{"formula": "aqueous protolysis reaction [Ru(NH3)5(H2O)]³⁺ ⇄ [Ru(NH3)5(OH)]²⁺ + H⁺", "xc": "PBE0-D3(BJ)/SMD//B3LYP-D4 with no outer waters and a literature proton hydration energy", "remark": "the same calculation in ωB97M-V/SMD missed its lab check; the method's mean absolute error on like measurements is 4.1 log units", "pKa at 25 °C": 0.8}
{"formula": "neutral Mo atom interacting with a second neutral Mo atom in vacuum", "case": "most stable electronic state found within the spin-unrestricted approach", "xc": "scalar-relativistic Hartree-Fock", "remark": "unlike r2SCAN's", "net number of unpaired spins (0.45 Å apart)": 4, "net number of unpaired spins (0.6 Å apart)": 0.00, "net number of unpaired spins (0.7 Å apart)": 0.00}
{"formula": "melt-quenched amorphous InGaZnO4 (quench rate 3 K/ps)", "case": "O atom (bonded to 2 In, 1 Ga and 1 Zn; to 1 In, 1 Ga and 1 Zn without the defect; 3.52 Å from the defect) at an O vacancy holding two H (charge +2; as one H on metal and a hydroxyl; the missing O was bonded to 1 In, 1 Ga and 1 Zn; nearest metals In at 2.0 Å, Ga at 2.0 Å, Zn at 2.5 Å, Zn at 2.9 Å and Ga at 2.9 Å)", "xc": "LAK on r2SCAN geometries", "remark": "such values missed their lab check; a learned potential made the glass", "quadrupole coupling C_Q of ¹⁷O [MHz]": 1.66}
{"formula": "*MoO2I2 → *MoOI2 + *O on Mo5Si3(110) (Si-terminated)", "xc": "optB88-vdW//rev-vdW-DF2", "remark": "this method puts whole depositions too far uphill", "reaction energy (each species adsorbed separately) [eV]": -1.03}